First-principles data

Compound	Symmetry	System	Functional	Remark	Result
hexagonal LaPtSn	P$\bar{6}$m2	-2.4% biaxial strain in the (11-20) plane	PET-MAD-S 1.6 (machine-learned potential)	-	energy relative to the unstrained cell 5.740 meV/atom; mean in-plane stress, positive in tension -1.749 GPa
Ga3Al2BAs6	P3m1	-0.8% biaxial strain in the (0001) plane	DFT-PBEsol	-	energy relative to the unstrained cell 1.420 meV/atom; mean in-plane stress, positive in tension -1.360 GPa
1T-platinum ditelluride	-	-0.8% biaxial strain in the (0001) plane	SevenNet-0 (machine-learned potential)	-	energy relative to the unstrained cell 0.705 meV/atom; mean in-plane stress, positive in tension -0.528 GPa
rhombohedral BeMg$_2$Zn$_2$Te$_5$	R3m	-2.4% uniaxial strain along [1-100]	DFT-PBEsol	-	energy relative to the unstrained cell 2.756 meV/atom; uniaxial stress, positive in tension -1.274 GPa
Al3GaSb2Bi2	Fmm2	-1% uniaxial strain along [010]	PBEsol+D3(BJ)	-	energy relative to the unstrained cell 0.717 meV/atom; uniaxial stress, positive in tension -0.743 GPa
rhombohedral Ir$_4$Ni	R$\bar{3}$m	-1% biaxial strain in the (0001) plane	PET-OMat-S (machine-learned potential)	-	energy relative to the unstrained cell 6.005 meV/atom; mean in-plane stress, positive in tension -7.099 GPa
orthorhombic ordered Si$_{0.5}$Ge$_{0.25}$Sn$_{0.25}$	Fmm2	+1% uniaxial strain along [001]	DFT (LDA)	-	energy relative to the unstrained cell 0.690 meV/atom; uniaxial stress, positive in tension 0.894 GPa
3R delafossite YCuO$_2$	-	-2% uniaxial strain along [11-20]	r²SCAN+D3(BJ)	-	energy relative to the unstrained cell 2.983 meV/atom; uniaxial stress, positive in tension -3.162 GPa
A15 V$_3$Ir	-	+1.5% uniaxial strain along [001]	SevenNet-0 (machine-learned potential)	-	energy relative to the unstrained cell 0.327 meV/atom; uniaxial stress, positive in tension 0.548 GPa
Hg3In3As2PSe3	Cm	+4.5% biaxial strain in the (010) plane, other dimensions held	r²SCAN+D3(BJ)-ATM	-	energy relative to the unstrained cell 42.42 meV/atom; mean in-plane stress, positive in tension 4.877 GPa
3R-molybdenum diselenide	-	+1.5% uniaxial strain along [11-20]	rev-vdW-DF2	-	energy relative to the unstrained cell 2.129 meV/atom; uniaxial stress, positive in tension 2.274 GPa
orthorhombic tridymite (silicon dioxide)	C222$_1$	-1% biaxial strain in the (100) plane	DFT-r2SCAN	-	energy relative to the unstrained cell 0.879 meV/atom; mean in-plane stress, positive in tension -0.966 GPa
rhombohedral Ba$_2$SrH$_3$O$_3$Br$_3$	R3	-1% uniaxial strain along [11-20]	DFT-r2SCAN	-	energy relative to the unstrained cell 0.252 meV/atom; uniaxial stress, positive in tension -0.373 GPa
hexagonal PtNi$_5$	P$\bar{6}$m2	+0.75% biaxial strain in the (0001) plane	HSEsol	doubtful	energy relative to the unstrained cell 1.145 meV/atom; mean in-plane stress, positive in tension 2.655 GPa
Al3P2As	P3m1	+2.25% biaxial strain in the (0001) plane, other dimensions held	GFN1-xTB (tight binding)	-	energy relative to the unstrained cell 10.56 meV/atom; mean in-plane stress, positive in tension 3.294 GPa
MgCN2	R-3m	+2% biaxial strain in the (0001) plane, other dimensions held	DFT-r2SCAN	-	energy relative to the unstrained cell 5.217 meV/atom; mean in-plane stress, positive in tension 3.682 GPa
PbCdBr2I2	C2/m	+3.38% shear strain between [010] and [001]	DFT (LDA)	-	energy relative to the unstrained cell 1.396 meV/atom; shear stress 0.397 GPa
monoclinic CaAl$_2$O$_4$ (monocalcium aluminate)	P2$_1$/m	+1.6% biaxial strain in the (001) plane	DFT-r2SCAN	-	energy relative to the unstrained cell 6.639 meV/atom; mean in-plane stress, positive in tension 6.284 GPa
cubic NbCoSi	F$\bar{4}$3m	+3% uniaxial strain along [111]	DFT-r2SCAN	-	energy relative to the unstrained cell 11.14 meV/atom; uniaxial stress, positive in tension 8.213 GPa
moissanite-6H (silicon carbide)	-	+3% biaxial strain in the (11-20) plane	Vashishta (force field)	-	energy relative to the unstrained cell 24.54 meV/atom; mean in-plane stress, positive in tension 12.04 GPa
monoclinic Au$_4$H$_4$SeS$_3$	Cm	-2.4% biaxial strain in the (100) plane	r²SCAN+D3(BJ)-ATM	-	energy relative to the unstrained cell 1.130 meV/atom; mean in-plane stress, positive in tension -0.404 GPa
KNa2P	Pmmn	+0.75% biaxial strain in the (001) plane	DFT-r2SCAN	-	energy relative to the unstrained cell 0.329 meV/atom; mean in-plane stress, positive in tension 0.248 GPa
cubic CrIr$_3$	Pm$\bar{3}$m	+3% uniaxial strain along [111], other dimensions held	MACE-MPA-0 (machine-learned potential)	-	energy relative to the unstrained cell 24.56 meV/atom; uniaxial stress, positive in tension 17.76 GPa
2H-tungsten disulphide	P6$_3$/mmc	+2.25% uniaxial strain along [11-20]	GFN1-xTB (tight binding)	-	energy relative to the unstrained cell 4.911 meV/atom; uniaxial stress, positive in tension 3.993 GPa